Calculated properties

pristine (100) surface of TiN, reaction [C2H5S2]* + MoCl5 → Cl* + [C2H5S2]MoCl4* at a full inhibitor layer of 1,2-ethanedithiol (bound by ethanedithiol → C2H5S2* + ½ H2; 3.4 per nm²), less one molecule per cell,, 1.78 nm² surface unit cell, gas-phase pressure of 10 Pa by transition-state theory on optB88-vdW//r²SCAN+rVV10 (remark: not checked against measurements; from a constrained structure, not a true saddle; no saddle was found; the reference layer relaxed to a lower form; with estimated vibrations) => log10 of the gross forward rate per site in s⁻¹ at 400 °C, not corrected for the reverse reaction 4.1
clean Ru(0001), reaction [CH3O3S]* + HfCl4 → Cl* + [CH3O3S]HfCl3* at a full inhibitor layer of methanesulfonic acid (bound by MeSO3H → CH3SO3* + ½ H2; 5.7 per nm²), 1.57 nm² surface unit cell, gas-phase pressure of 10 Pa by transition-state theory on optB88-vdW//r²SCAN+rVV10 (remark: not checked against measurements; from a constrained structure, not a true saddle; the top may be a constrained point on the way into the layer; with estimated vibrations) => log10 of the gross forward rate per site in s⁻¹ at 250 °C, not corrected for the reverse reaction -1.5